Formula  Space group  Theory  Result  expt.
tetragonal ordered PbSe<sub>0.5</sub>Te<sub>0.5</sub>  #123  r²SCAN  D<sub>calc</sub> 7.971 g cm⁻³; mean NN distance 3.186 Å; a-axis length 4.505 Å; lattice parameter c 6.373 Å; Pb-site bond length averaged over the 6 nearest neighbours 3.186 Å  -
rhombohedral MgZnSi<sub>2</sub>O<sub>6</sub>  #146  PBE  D<sub>calc</sub> 4.343 g cm⁻³; mean NN distance 1.838 Å; a-axis length 4.805 Å; lattice parameter c 13.87 Å; Si-site bond length averaged over the 6 nearest neighbours 1.819 Å  -
Ni  Fm-3m  PBE  D<sub>calc</sub> 8.952 g cm⁻³; mean NN distance 2.488 Å; a-axis length 3.518 Å; Ni-site bond length averaged over the 12 nearest neighbours 2.488 Å  density = 8.9 g/cm³ (cubic, 293 K), a = 3.52 Å (cubic, 300 K)
MgZn2-type YbMg<sub>2</sub>  -  PBEsol  D<sub>calc</sub> 4.505 g cm⁻³; mean NN distance 3.212 Å; Yb-site bond length averaged over the 16 nearest neighbours 3.636 Å  -